Calculated properties

PET-MAD-S 1.6+D3(BJ) (machine-learned potential) gives Sn3GeSSe7 [Cm] a bulk modulus of 38 GPa.
PET-OMAD-S (machine-learned potential) gives Ag4Cl2IBr [I-4] a bulk modulus of 36 GPa.
MACE-MPA-0 (machine-learned potential) gives MgCdZn4S6 [Cm] a bulk modulus of 65 GPa.
PET-OMat-S (machine-learned potential) gives Co2Ni3Si10 [I4/mmm] a bulk modulus of 149 GPa.
MACE-MPA-0 (machine-learned potential) predicts that ordered LaAs0.8Sb0.2 [C2/m] has a bulk modulus of 59 GPa.
PET-MAD-S 1.6 (machine-learned potential) predicts that Y2Ag2Ga3 [C2/m] has a bulk modulus of 79 GPa.
PET-OMat-S (machine-learned potential) predicts that Mg2CrFeAl2O8 [Imm2] (remark: not the ground state) has a bulk modulus of 174 GPa.
PET-OMat-S (machine-learned potential) predicts that Ag12CuAu [Cmmm] has a bulk modulus of 92 GPa.
GGA-PBEsol gives V2CoNi5 [I4/mmm] a bulk modulus of 244 GPa.
MACE-MPA-0 (machine-learned potential) gives Ta3W2Mo [P4/mmm] a bulk modulus of 288 GPa.
GGA-PBEsol gives ScTiIr [P-62m] a bulk modulus of 144 GPa.
PET-OMAD-S (machine-learned potential) gives Ti2V2Ir [I4/mmm] a bulk modulus of 173 GPa.
HSE gives Zn6S5Se [C222] a bulk modulus of 73 GPa.
PET-OMAD-S (machine-learned potential) predicts that Y6Rh5Cu [Cmmm] has a bulk modulus of 104 GPa.
PET-MAD-S 1.6 (machine-learned potential) predicts that ZnCd5Se3S3 [Pm] has a bulk modulus of 56 GPa.
GGA-PBEsol predicts that Hf3Se [Cmcm] has a bulk modulus of 132 GPa.
PET-MAD-S 1.6 (machine-learned potential) predicts that Ag4CuZn5 [P4/mmm] has a bulk modulus of 94 GPa.
MEAM (force field) gives Nb8Fe [Fmmm] a bulk modulus of 173 GPa.
GGA-PBEsol predicts that TiV3N [P4/mmm] has a bulk modulus of 223 GPa.
SevenNet-0 (machine-learned potential) predicts that Pt2Co5Rh3Ni6 [C2] has a bulk modulus of 220 GPa.
GGA-PBEsol gives FeIr2Rh [Pmm2] (remark: not the ground state) a bulk modulus of 279 GPa.
MACE-MPA-0 (machine-learned potential) predicts that Al8P5Bi3 [Pm] has a bulk modulus of 70 GPa.
SevenNet-0 (machine-learned potential) predicts that ordered Rb0.5K0.5BiO2 [C2] has a bulk modulus of 21 GPa.
GGA-PBEsol predicts that Ir3Rh5 [P4/mmm] has a bulk modulus of 328 GPa.
GGA-PBEsol predicts that ordered Mg0.25Cd0.5Zn0.25O [Cm] has a bulk modulus of 115 GPa.
PET-OMat-S (machine-learned potential) predicts that lacunar spinel V4GeSe8 [F-43m] has a bulk modulus of 53 GPa.
PET-OMAD-S (machine-learned potential) predicts that Sr3SeTeS [C2/m] has a bulk modulus of 43 GPa.
PET-OMat-S (machine-learned potential) predicts that ordered Mg0.2Cd0.8Se [I-4] has a bulk modulus of 45 GPa.
r²SCAN predicts that CsRbTlSb [Imm2] has a bulk modulus of 14 GPa.
GGA-PBEsol predicts that Hf3TiN [Pm-3m] has a bulk modulus of 161 GPa.
GGA-PBEsol predicts that Ba2IrBiO6 [P-1] has a bulk modulus of 136 GPa.
PET-OMat-S (machine-learned potential) gives Pt4NiAl2Co3 [Amm2] a bulk modulus of 188 GPa.